DFT results

Within HSE06, the (100) face of Ag8In in I4/mmm (film 4.3 angstroms in thickness) (remark: doubtful) is found to have an electronic density of states near the Fermi level (within about 0.2 eV) of 0.196 states/eV per atom.
The (010) face of ordered Mg0.5Zn1.5Rh in P21/m (film 6.0 angstroms in thickness) was studied in PBEsol, where its electronic density of states near the Fermi level (within about 0.2 eV) equals 0.430 states/eV per atom.
Within LDA, the (11-20) face of Hf4C3 in R-3m (film 8.2 angstroms in thickness) is found to have an electronic density of states near the Fermi level (within about 0.2 eV) of 0.490 states/eV per atom.
An atomically thin sheet of Hf3S2SeTe3 in Cm (2 layers thick) was studied in TM, where its electronic density of states near the Fermi level (within about 0.2 eV) equals 0.147 states/eV per atom.
Within r²SCAN+D3(BJ), an atomically thin sheet of 1T-TaTe2 in P-3m1 (2 layers thick) is found to have an electronic density of states near the Fermi level (within about 0.2 eV) of 0.583 states/eV per atom.
Within rMS-RPBEl, the (10-10) face of Mg4NiAu2 in R-3m (film 5.2 angstroms in thickness) is found to have an electronic density of states near the Fermi level (within about 0.2 eV) of 0.475 states/eV per atom.
The (110) face of Sc3Te2Se2 in C2/m (film 3.7 angstroms in thickness) was studied in HSE06, where its electronic density of states near the Fermi level (within about 0.2 eV) equals 0.644 states/eV per atom.
Within r2SCAN, the (0001) face of Ti6Sn2O in P-3m1 (film 18.9 angstroms in thickness) is found to have an electronic density of states near the Fermi level (within about 0.2 eV) of 0.996 states/eV per atom.
Within r2SCAN, the (100) face of TiPtAuCu in I-4m2 (film 9.7 angstroms in thickness) is found to have an electronic density of states near the Fermi level (within about 0.2 eV) of 0.713 states/eV per atom.
Within HISS, a (10-10) film of BaCa3Pd (about 14 Å thick (on the ordered crystal's own axes)) is found to have an electronic density of states near the Fermi level (within about 0.2 eV) of 0.758 states/eV per atom.
Within r2SCAN, UCuAs2 in P4/nmm is found to have an electronic density of states near the Fermi level (within about 0.2 eV) of 0.619 states/eV per atom, a near-EF spin polarization of 71.25 % and a maximum spin magnetic moment on a single atom of 2.255 μB.
The (010) face of Ta5Ru6Pt in Immm (film 10.2 angstroms in thickness) was studied in BEEF-vdW, where its electronic density of states near the Fermi level (within about 0.2 eV) equals 0.599 states/eV per atom.
Within PBEsol, the (11-20) face of Ti6GaC in R-3 (film 11.6 angstroms in thickness) is found to have an electronic density of states near the Fermi level (within about 0.2 eV) of 1.219 states/eV per atom.
Within r2SCAN, the (111) face of NbW in Fd-3m (film 11.1 angstroms in thickness) is found to have an electronic density of states near the Fermi level (within about 0.2 eV) of 0.901 states/eV per atom.
Within PBEsol, the (010) face of RuSn4 in Ccce (film 11.8 angstroms in thickness) is found to have an electronic density of states near the Fermi level (within about 0.2 eV) of 0.699 states/eV per atom.
Within r²SCAN-L, LaZnAl in Imm2 is found to have an electronic density of states near the Fermi level (within about 0.2 eV) of 0.510 states/eV per atom.